DFT results

[r2SCAN+U] FeAs2O6 [C2/m], at 600 K: median group speed of heat-carrying modes in the direction of best heat conduction = 3.1 km s⁻¹, median heat-carrier lifetime in the most thermally conductive direction = 4.0 ps
[r2SCAN+rVV10] CoTaTe2 [P3m1], at 600 K: median group speed of heat-carrying modes in the direction of best heat conduction = 1.9 km s⁻¹, median heat-carrier lifetime in the most thermally conductive direction = 14 ps
[r²SCAN] LaAsO3 [P21/c], at 300 K: median heat-carrier speed in the least thermally conductive direction = 1.7 km s⁻¹, median lifetime of phonons carrying heat along the worst-conducting direction = 9.7 ps
[r²SCAN] KLaTiO4 [P4/nmm], at 300 K: median heat-carrier speed in the least thermally conductive direction = 1.8 km s⁻¹, median lifetime of phonons carrying heat along the worst-conducting direction = 17 ps
[r2SCAN+rVV10] AgIn4AlSe8 [P-42m], at 300 K: median group speed of heat-carrying modes in the direction of best heat conduction = 1.0 km s⁻¹, median heat-carrier lifetime in the most thermally conductive direction = 12 ps
[r²SCAN] SrSi(BO3)2 [R-3], at 600 K: median heat-carrier speed in the least thermally conductive direction = 3.1 km s⁻¹, median lifetime of phonons carrying heat along the worst-conducting direction = 7.6 ps
[r2SCAN+U+rVV10] chromium(III) oxychloride [Pmmn], at 600 K: median heat-carrier speed in the least thermally conductive direction = 1.8 km s⁻¹, median lifetime of phonons carrying heat along the worst-conducting direction = 34 ps
[r²SCAN] ZrPO4 [Cm], at 300 K: median group speed of heat-carrying modes in the direction of best heat conduction = 2.9 km s⁻¹, median heat-carrier lifetime in the most thermally conductive direction = 6.6 ps
[r2SCAN+rVV10] Ac2NI2Cl [Ibam], at 300 K: median group speed of heat-carrying modes in the direction of best heat conduction = 1.5 km s⁻¹, median heat-carrier lifetime in the most thermally conductive direction = 6.2 ps
[r²SCAN] α-Ta2C [P-3m1], at 600 K: median group speed of heat-carrying modes in the direction of best heat conduction = 1.5 km s⁻¹, median heat-carrier lifetime in the most thermally conductive direction = 45 ps
[r²SCAN] NaNbO2 [P63/mmc], at 600 K: median heat-carrier speed in the least thermally conductive direction = 3.0 km s⁻¹, median lifetime of phonons carrying heat along the worst-conducting direction = 8.2 ps
[r²SCAN] AgScTe2O8 [Cmmm], at 300 K: median heat-carrier speed in the least thermally conductive direction = 2.0 km s⁻¹, median lifetime of phonons carrying heat along the worst-conducting direction = 4.5 ps
[r2SCAN+rVV10] monoclinic niobium ditelluride, at 600 K: median heat-carrier speed in the least thermally conductive direction = 1.0 km s⁻¹, median lifetime of phonons carrying heat along the worst-conducting direction = 22 ps
[r²SCAN] As2O5 [P212121], at 600 K: median group speed of heat-carrying modes in the direction of best heat conduction = 2.5 km s⁻¹, median heat-carrier lifetime in the most thermally conductive direction = 2.5 ps
[r2SCAN+rVV10] Pt2CrSe6 [C2/m], at 300 K: median group speed of heat-carrying modes in the direction of best heat conduction = 1.8 km s⁻¹, median heat-carrier lifetime in the most thermally conductive direction = 19 ps
[r2SCAN+rVV10] titanium tetrafluoride [C2/c], at 300 K: median heat-carrier speed in the least thermally conductive direction = 1.3 km s⁻¹, median lifetime of phonons carrying heat along the worst-conducting direction = 2.4 ps
[r2SCAN+rVV10] HfGeS4 [Cmc21], at 600 K: median group speed of heat-carrying modes in the direction of best heat conduction = 2.2 km s⁻¹, median heat-carrier lifetime in the most thermally conductive direction = 8.9 ps
[r²SCAN] CaB2C2 [I4/mcm], at 600 K: median group speed of heat-carrying modes in the direction of best heat conduction = 6.3 km s⁻¹, median heat-carrier lifetime in the most thermally conductive direction = 1.5 ps
[r2SCAN+rVV10] BaSnS2 [P21/c], at 300 K: median heat-carrier speed in the least thermally conductive direction = 0.95 km s⁻¹, median lifetime of phonons carrying heat along the worst-conducting direction = 9.4 ps
[r2SCAN+U] manganese dioxide [P42/m], at 600 K: median heat-carrier speed in the least thermally conductive direction = 3.0 km s⁻¹, median lifetime of phonons carrying heat along the worst-conducting direction = 31 ps
[r2SCAN+U] KLiMn2Si4O12 [C2/m], at 600 K: median group speed of heat-carrying modes in the direction of best heat conduction = 3.4 km s⁻¹, median heat-carrier lifetime in the most thermally conductive direction = 0.55 ps
[r2SCAN+U] PbCrO(BO3) [Pnma], at 600 K: median heat-carrier speed in the least thermally conductive direction = 1.5 km s⁻¹, median lifetime of phonons carrying heat along the worst-conducting direction = 13 ps
[r2SCAN+rVV10] CsDyCdSe3 [Cmcm], at 300 K: median heat-carrier speed in the least thermally conductive direction = 0.80 km s⁻¹, median lifetime of phonons carrying heat along the worst-conducting direction = 13 ps
[r2SCAN+U+rVV10] HfVBr6 [P-31m], at 600 K: median heat-carrier speed in the least thermally conductive direction = 0.80 km s⁻¹, median lifetime of phonons carrying heat along the worst-conducting direction = 5.0 ps
[r2SCAN+rVV10] indium monosulfide [C2/m], at 600 K: median group speed of heat-carrying modes in the direction of best heat conduction = 2.1 km s⁻¹, median heat-carrier lifetime in the most thermally conductive direction = 6.6 ps
[r2SCAN+rVV10] α-gallium germanium telluride, at 300 K: median group speed of heat-carrying modes in the direction of best heat conduction = 1.5 km s⁻¹, median heat-carrier lifetime in the most thermally conductive direction = 53 ps
[r2SCAN+rVV10] Bi2Se3 [P21/m], at 300 K: median group speed of heat-carrying modes in the direction of best heat conduction = 1.0 km s⁻¹, median heat-carrier lifetime in the most thermally conductive direction = 10 ps
[r²SCAN] PbO2 [C2/m], at 300 K: median group speed of heat-carrying modes in the direction of best heat conduction = 2.0 km s⁻¹, median heat-carrier lifetime in the most thermally conductive direction = 15 ps
[r²SCAN] Cu2RhF6 [Pnnm], at 300 K: median group speed of heat-carrying modes in the direction of best heat conduction = 1.9 km s⁻¹, median heat-carrier lifetime in the most thermally conductive direction = 5.7 ps
[r²SCAN] Ag3BiCd2O6 [C2/m], at 300 K: median heat-carrier speed in the least thermally conductive direction = 1.5 km s⁻¹, median lifetime of phonons carrying heat along the worst-conducting direction = 10 ps
[r²SCAN] SrBe2N2 [I4/mcm], at 600 K: median heat-carrier speed in the least thermally conductive direction = 3.1 km s⁻¹, median lifetime of phonons carrying heat along the worst-conducting direction = 3.7 ps
[r2SCAN+rVV10] BaAu2GeSe4 [I222], at 300 K: median group speed of heat-carrying modes in the direction of best heat conduction = 0.95 km s⁻¹, median heat-carrier lifetime in the most thermally conductive direction = 8.3 ps